Calculated properties

Crystal & Symmetry & System & Method & Result \\
\hline
CrSnSbO6 & P42nm, No. 102 & recoil-free γ-ray resonance absorption by tin-119 & r2SCAN & isomer shift at Sn nuclei (CaSnO3 or SnO2 standard) 0.07 mm/s; tin quadrupole splitting Δ -0.48 mm/s; electric field gradient Vzz at Sn 5.29 ×10²¹ V/m²; EFG asymmetry (Sn) 0.79 \\
Y6Si2AsSe3 & C2/m, No. 12 & - & r2SCAN & ε2^inter(0.5 eV) 0.50; ε2^inter(0.75 eV) 1.2; ε2^inter(1 eV) 3.1; ε2^inter(1.25 eV) 7.1; ε2^inter(1.5 eV) 10; ε2^inter(2 eV) 8.8 \\